Task: estimate the r2SCAN+rVV10 result for Al1 Ba3 P3 [Pnma].
Answer: bulk modulus B 38 GPa

Q: What does r2SCAN+rVV10 give for Ag1 Ca1 La1 Se2 Te1 [Cmcm]?
A: The bulk modulus B is 39 GPa.

Q: What does DFT-r2SCAN give for As1 Sc4 Te3 [I4/mmm]?
A: The bulk modulus B is 69 GPa.

Q: What does DFT-r2SCAN give for Ca2 S5 Zn1 Zr1 [Cmc21]?
A: The bulk modulus B is 44 GPa.

Task: estimate the DFT-r2SCAN result for TaNi6Ga [P4/mmm].
Answer: bulk modulus B 222 GPa

Task: estimate the r2SCAN+U result for Ca2 Fe1 O6 W1 [P1].
Answer: bulk modulus B 124 GPa

Q: What does DFT-r2SCAN give for Sn1 Ti1 Zr1 [P-62m]?
A: The bulk modulus B is 118 GPa.

Task: estimate the DFT-r2SCAN result for Zr6ZnSb2 [P-62m].
Answer: bulk modulus B 116 GPa